First-principles data

## Hf$_2$TiSnS$_8$, atomically thin sheet, uniaxially strained in-plane by +1.5%, normal to a shortest lattice vector
DFT-PBE results
harmonic average of the effective mass of holes over crystal directions: 0.328 m₀